Calculated properties

Formula & Space group & Case & Method & Charge-state transition level (2+/0) referenced to the VBM [eV] & Charge-state transition level (2+/0) under the CBM [eV] \\
\hline
Cd$_3$BeS$_4$ & P$\bar{4}$3m & $\mathrm{v_{S}}$ defect & HSE06 & 1.26 & 1.50 \\